Crystal	Space group	System	Theory	Cell volume per atom [Å^3/atom]
CsYHgBr₆	P312, No. 149	at 1 GPa	DFT-LDA	34